DFT results

intermetallic SnNi$_5$ in #189 by PET-OMat-S (machine-learned potential) -> ΔE$_f$ -0.08 eV/atom
intermetallic Ta$_7$Pd$_6$ in #166 by optB88-vdW (remark: doubtful: it includes the strain energy of another functional's geometry) -> ΔE$_f$ -0.16 eV/atom
As1 In3 N2 in #119 by GGA-PBEsol -> K$_0$ 97 GPa
intermetallic Ag$_8$Ni in #139 by EAM (force field) -> Hill shear modulus 35.11 GPa, isotropic Young's modulus in the Voigt–Reuss–Hill (VRH) scheme 95.32 GPa, stiffness matrix element C11 168.8 GPa, stiffness matrix element C12 65.86 GPa, stiffness matrix element C13 99.32 GPa, stiffness matrix element C33 137.5 GPa